{"compound": "B2 Ba1 Cd1 O5", "space_group": "C2", "method": "DFT (r2SCAN)", "remark": "without LO-TO splitting", "ω_max(Γ) [cm-1]": 1329}
{"compound": "C2 W1", "space_group": "R-3m", "system": "using the WB2 cell parameters", "method": "MACE-MPA-0 (machine-learned potential)", "remark": "without LO-TO splitting", "ω_max(Γ) [cm-1]": 764}
{"compound": "Ag4 Ga1 In1 Zn2", "space_group": "Cmmm", "method": "DFT (PBEsol)", "remark": "without LO-TO splitting", "ω_max(Γ) [cm-1]": 178}
{"compound": "Be1 Cd1 S1 Se1", "space_group": "R3m", "method": "PET-MAD-S 1.6 (machine-learned potential)", "remark": "without LO-TO splitting", "ω_max(Γ) [cm-1]": 529}
{"compound": "Ag1 Cu1 Rb2 Se4 Zn2", "space_group": "C2/m", "system": "-1.6% uniaxial deformation along [100]", "method": "DFT (PBEsol)", "remark": "without LO-TO splitting", "ω_max(Γ) [cm-1]": 315}
{"compound": "Au3 Pt2", "space_group": "R-3m", "system": "-2% (0001) biaxial strain", "method": "EAM (force field)", "remark": "without LO-TO splitting", "ω_max(Γ) [cm-1]": 149}
{"compound": "As7 N1 Sn4", "space_group": "R3", "method": "DFT (r2SCAN)", "remark": "without LO-TO splitting", "ω_max(Γ) [cm-1]": 460}
{"compound": "Cs1 S2 Sc1", "space_group": "P6_3/mmc", "system": "-1.5% uniaxial deformation along [1-100]", "method": "rVV10", "remark": "without LO-TO splitting", "ω_max(Γ) [cm-1]": 352}
{"compound": "VPt2", "space_group": "I4/mmm", "method": "DFT (r2SCAN)", "remark": "without LO-TO splitting", "ω_max(Γ) [cm-1]": 191}
{"compound": "K1 La1 O2", "space_group": "P6_3/mmc", "method": "SevenNet-0 (machine-learned potential)", "remark": "without LO-TO splitting", "ω_max(Γ) [cm-1]": 394}
{"compound": "LiVOsSn", "space_group": "F-43m", "method": "DFT (PBEsol)", "remark": "without LO-TO splitting", "ω_max(Γ) [cm-1]": 426}
{"compound": "Au3 Hf1", "space_group": "I4/mmm", "method": "MACE-MPA-0 (machine-learned potential)", "remark": "without LO-TO splitting", "ω_max(Γ) [cm-1]": 134}